Calculated properties

Compound & Symmetry & Case & Theory & Result & expt. \\
\hline
tetragonal InAuMgSe2 & I4/mmm, tetragonal & - & r²SCAN+rVV10 & density 7.68 g/cm³; energy above competing phases 214 meV/atom; cohesive energy 3.38 eV/atom; states at Fermi level 0.27 per eV per atom & - \\
triclinic TiPtSF6 & P-1, triclinic & - & r²SCAN+U+rVV10 & density 4.80 g/cm³; energy above competing phases 57 meV/atom & - \\
monoclinic BeGe2Sb2 & C2/m, monoclinic & - & r²SCAN & density 5.32 g/cm³; energy above competing phases 25 meV/atom; cohesive energy 3.31 eV/atom; states at Fermi level 0.02 per eV per atom & - \\
Fe2P-type HfO2 & - & non-spin-polarized & r²SCAN & density 11.98 g/cm³; cohesive energy 7.71 eV/atom & HfO2 (phase not stated): density = 10.2 g/cm³, cohesive energy = 7.815 eV per atom (heats of formation) \\
rhombohedral GeSb2Po2Te2 & R-3m, rhombohedral & - & r²SCAN+rVV10 & density 7.37 g/cm³; energy above competing phases 14 meV/atom; cohesive energy 2.84 eV/atom; states at Fermi level 0.00 per eV per atom & - \\
triclinic TaZn2Y2N5 & P1, triclinic & - & r²SCAN & density 6.94 g/cm³; energy above competing phases 40 meV/atom; cohesive energy 5.47 eV/atom & - \\
tetragonal Fe4Sb & I4/mmm, tetragonal & - & r²SCAN & density 8.19 g/cm³; energy above competing phases 179 meV/atom; cohesive energy 4.06 eV/atom; states at Fermi level 0.40 per eV per atom & - \\
triclinic PdTe4 & P1, triclinic & - & r²SCAN+rVV10 & density 6.95 g/cm³; energy above competing phases 50 meV/atom; cohesive energy 3.05 eV/atom; states at Fermi level 0.34 per eV per atom & - \\
monoclinic MoZrO5 & P2_1/c, monoclinic & - & r²SCAN+rVV10 & density 4.99 g/cm³; energy above competing phases 15 meV/atom; cohesive energy 6.56 eV/atom & - \\
cubic Mo2BaO4 & Fd-3m, cubic & - & r²SCAN+U & density 6.11 g/cm³; energy above competing phases 104 meV/atom & - \\
orthorhombic In5V3Sr & Ibca, orthorhombic & - & r²SCAN & density 6.57 g/cm³; energy above competing phases 47 meV/atom; cohesive energy 3.30 eV/atom; states at Fermi level 0.42 per eV per atom & - \\
tetragonal CoCaGe & P4/nmm, tetragonal & - & r²SCAN & density 4.98 g/cm³; energy above competing phases 73 meV/atom; cohesive energy 3.99 eV/atom; states at Fermi level 0.42 per eV per atom & - \\